First-principles data

When neutral Ar at an interstitial site (Ar_{i}) in Cs2TaOCl5 [No. 107] (36-atom supercell, referenced to the pure elements) is calculated with PET-OMat-S+D3(BJ) (machine-learned potential), the defect formation energy is 0.91 eV. Measurements on bulk Au3Cu (ordered L1_2, Pm-3m) find a band gap of 0 eV (metallic, no gap). We ran HSE12s on the (100) facet of Au3Cu [No. 139] (4.0 Å thick layer) and found that its computed band gap is 0.00 eV. We ran DFT-LDA on Ti2Ni3Cu3 [No. 155] and found that its density of states within about 0.4 eV of the Fermi level is 0.470 states/eV per atom. We ran SCAN+rVV10 on Cu substituting for Zn in Zn4B6O13 [I-43m] (1 in 8) and found that its net spin moment of the cell is 1 μB and its largest spin moment on one atom is 0.700 μB. When the (010) facet of Ti2Ta4Nb [No. 2] (18.3 Å thick layer) is calculated with r2SCAN meta-GGA, the surface energy is 2.55 J/m². We ran PBEsol+DMFT on Co [P6/mmm] and found that its largest lasting moment of a d shell in the paramagnet is 0.813 μB, its largest instantaneous moment of a d shell is 1.619 μB and its mass enhancement of the quasiparticles is 2.326. When a neutral Hf-site vacancy (V_{Hf}) (next to 3 P) in Hf4Bi2AsP [No. 164] (32-atom supercell, referenced to the pure elements) is calculated with r2SCAN meta-GGA, the defect formation energy is 2.44 eV. We ran r2SCAN meta-GGA on Zr2ZnO [Cmcm] and found that its bulk modulus is 148 GPa. We ran r2SCAN meta-GGA on Ga3Al2N2P3 [Cm] and found that its energy of formation is -0.60 eV per atom. When a neutral Cd-site vacancy (V_{Cd}) (site 4 of 4) in Cd4Zn2Se5Te [No. 8] (cell size N_atoms = 36) is calculated with r2SCAN meta-GGA, the mean outward shift of the defect site's first shell of neighbours is -0.216 Å and the largest shift of a host atom is 0.267 Å. We ran DFT-LDA on a Pb substitutional on Cu (Pb_{Cu}) in Cu2SnTe3 [No. 44] (1 out of 10) (remark: doubtful: it includes the strain energy of another functional's geometry) and found that its substitution energy is 0.86 eV. When a neutral Ga-on-Au antisite defect (Ga_{Au}) (5-fold site) in Ba2Au3InGa4 [No. 115] (cell size N_atoms = 30) is calculated with r²SCAN+SOC, the density of states within about 0.4 eV of the Fermi level is 0.441 states/eV per atom.